With r2SCAN, we obtain for interstitial H near the interface of HfO2/SiO2 on Si(110) (1.7 Å into the amorphous HfO2 from interface 3, the second interface of SiO2 with HfO2, bonded to 1 O at charge +1, bonded to 2 Hf at charge -1) (remark: one site in one model; the same calculation in HSE06 missed its lab check) a Hubbard U of the defect level, U_eff, with q = 0 as the middle charge state of -3.96 eV.
Calculations on a Ga atom (bonded to 4 O; 2.85 Å from the defect) at interstitial H (charge -1; as a hydroxyl; nearest metals Zn at 2.4 Å, Zn at 2.5 Å, Ga at 2.5 Å, Ga at 2.8 Å and In at 3.2 Å) in amorphous mixed oxide of indium, gallium and zinc in the atomic proportions 1:1:4 with r2SCAN (remark: not checked against measurements; a learned potential made the glass; it may ionize in a larger cell; metals trap two of the electrons, and in HSE06 such forms are almost never as stable as charge +1; includes a lasting rearrangement of the glass; without the cell's charged background, about 0.2 eV higher per unit of positive charge; with the core hole its sign may differ) yield an initial-state Ga 1s core-level shift (CLS) from the mean Ga binding energy in the defect-free film of -0.26 eV and a change in the atom's initial-state Ga 1s binding energy on introducing the defect of 0.01 eV.
With r2SCAN on r2SCAN+rVV10 geometries, we obtain for an N atom (in NH2; bonded to 2 H, and to O of the surface; accepting an H bond from O) of reacted NH (turned into NH2 (with H from the slab, on O)) on hydroxylated (0001) surface of α-Al2O3 with a bridging OH density of 15.3 nm⁻² (adsorption density 0.73 nm⁻²) (remark: other products may be lower) a Bader atomic charge q(N) in the electronic ground state of -0.64 e, a final-state partial charge on N from Bader analysis, including the charge of the core hole of -0.77 e and a Bader electrons gained by the adsorbate upon core-hole creation (overestimates the charge transfer) of 0.55.
Calculations on Os on Si's site in alpha-quartz SiO2 [P3221] (net spin 0 μB at charge 0 and 1 μB at charge -1, in a metastable form at charge -1) with r2SCAN + one-dimensional multiphonon theory with HSE06 coupling (remark: the spin is unsure; a lower electronic state was found; the carrier changes its orbital on the way; a real capture probably passes through an excited state; from an extrapolated curve; depends on where the coupling is taken; such values missed their lab check badly, and real capture can be far faster) yield an electron capture cross-section σ_n at 300 K via direct multiphonon emission, defect charge q = 0 before capture of 4.3e-17 cm².
Calculations on fluorite-type H2Sc (r2SCAN lattice parameters and atomic positions) with LAK + Boltzmann transport with a constant relaxation time (remark: the same calculation in r2SCAN missed its lab check on Hall coefficients for a constant mean free path) yield an ordinary low-field Hall coefficient R_H at 295 K (negative for electrons) of 0.090 ×10⁻¹⁰ m³/C.
Calculations on gaseous Co(allyl) (name: (allyl)cobalt) with ωB97M-V//ωB97X-D3(BJ) (remark: not checked against measurements; a ground state's spin is unsure) yield an electron affinity (adiabatic) of 0.64 eV and a negative-ion vertical detachment energy of 0.71 eV.
Calculations on the gas-phase dissociative ionization e⁻ + NiF(dmap) → Ni(dmap)⁺ + F + 2 e⁻ (dmap: 1-dimethylamino-2-propoxo) with ωB97M-V//ωB97X-D3(BJ) (remark: not checked against measurements) yield a thermochemical threshold at 0 K of 11.71 eV.
With LAK ΔSCF on r2SCAN geometries, we obtain for an In atom (with a share of the trapped electrons; neighbours O at 2.10, 2.11, 2.48 and 2.49 Å; H at 1.95 Å; nearest metal In at 2.77 Å; 1.43 Å from the defect) at an O vacancy holding one H (charge -1; as H on metal; the missing O was bonded to 2 In and 1 Ga; nearest metals In at 1.4 Å, In at 2.1 Å, Ga at 2.7 Å, Ga at 3.2 Å and Zn at 3.2 Å) in low-density non-crystalline InGaZnO4 (mass density 5.53 g/cm³) (remark: not checked against measurements; a learned potential made the glass; it may ionize in a larger cell; metals trap two of the electrons, and in HSE06 such forms are almost never as stable as charge +1; without the cell's charged background, about 0.2 eV higher per unit of positive charge) an indium 3d core-level binding energy minus its mean value in the film without defects of -0.59 eV.
Calculations on the Langmuir–Hinshelwood step cyclo[C(C)CHCHCHCH](a) + O(a) → cyclo[C(C)CCHCHCH](a) + OH(a) over Ir(111) with optB88-vdW//rev-vdW-DF2 (remark: the same calculation in rev-vdW-DF2 missed its lab check) yield an E_a relative to separately adsorbed reactants of 1.56 eV.
With r2SCAN ΔSCF on r2SCAN+rVV10 geometries, we obtain for a C atom (in CH3Cl2Si; bonded to 3 H and Si) of reacted SiMeCl3 (split into CH3Cl2Si (on Co and Si) and Cl (on Co and Si)) on (111)-oriented CoSi2 with a bare surface ending in the atomic planes Si, Co, Si (adsorption density 0.91 nm⁻²) (remark: not checked against measurements; other products may be lower) a core-level C 1s binding-energy shift (relative to C bonded to 3 H and Si in gaseous SiMeCl3, after adding the adsorbate-free surface's work function) of -1.80 eV, an initial-state part of the C 1s shift (relative to C bonded to 3 H and Si in gaseous SiMeCl3, after adding the adsorbate-free surface's work function) of 0.25 eV and a final-state (screening) part of the C 1s shift (relative to C bonded to 3 H and Si in gaseous SiMeCl3, after adding the adsorbate-free surface's work function) of -2.05 eV.
Calculations on CsCl-type IrAl(110) with 7.9 N/nm² at its interface with another CsCl-type IrAl(110) (sequence from the lowest layer up, close-packed atomic rows parallel to each other) with PBEsol (remark: the same calculation in r2SCAN missed its lab check; an idealized interface; the parted faces rebuild; a lower structure may exist) yield a lowest work of separation over all cuts of 2.91 J/m^2.
With r2SCAN, we obtain for a threefold-coordinated Ga with a dangling bond, bonded to two As and one O, near the interface of Al2O3 on the Ga-terminated GaAs(001) surface (0.8 Å into the GaAs from interface 1, the upper cation-terminated (001) face of GaAs against Al2O3, total charge 0, reaction: Ga• + H2O → Ga-OH + H) (remark: one path at one site in one model; the released atom ends up bonded, not free; an end point may not be fully relaxed; the products have a lower arrangement; not checked against measurements) an E_FS − E(DB⁰) − E(H2O, gas) of -0.11 eV.
With HSE06, we obtain for a Hf atom (bonded to 6 O at 1.98 to 2.20 Å; 1.7 Å into the amorphous HfO2 from the interface) in a stack of amorphous HfO2 on amorphous InGaZn4O7 (remark: one small model of the interface) a ground-state IAO charge of Hf of 1.54 e.
With a collision-limit estimate on r2SCAN-D4//PBE0-D3(BJ), we obtain for the gas-phase reaction TiF2(OH)2 → TiF2(OH) + OH (remark: not checked against measurements) a log₁₀ of the upper-bound high-pressure-limit rate coefficient in s⁻¹ at 200 °C of -33.1, a log₁₀ of the upper-bound high-pressure-limit rate coefficient in s⁻¹ at 300 °C of -24.3 and a log₁₀ of the upper-bound high-pressure-limit rate coefficient in s⁻¹ at 400 °C of -18.1.
With scalar-relativistic r2SCAN, we obtain for an isolated Cr⁰–Tl⁰ atom pair (lowest-lying state found, unrestricted orbitals) a ⟨S²⟩ at 0.3 Å of 0.75, a ⟨S²⟩ at 0.35 Å of 0.75, a ⟨S²⟩ at 0.4 Å of 0.76, a ⟨S²⟩ at 0.45 Å of 0.76, a ⟨S²⟩ at 0.5 Å of 0.76 and a ⟨S²⟩ at 0.6 Å of 0.76.
Calculations on the etch step (*O)2(*SiH)SiF + HF(g) → (*O)(*SiH)SiF2 + *OH (HF breaking the Si-O back bond; O inserted in two of its back bonds) on (2×1) Si(100) with one hydrogen atom chemisorbed on each atom of the surface dimers (periodic slab with a lateral area of 1.18 nm²) with HSE06-D3(BJ)//r2SCAN+rVV10 with a ωB97M-V cluster correction (remark: not checked against measurements) yield a reactant adsorption energy (negative if bound) of -0.33 eV and a product energy minus the sum of the isolated reactant energies of -0.48 eV.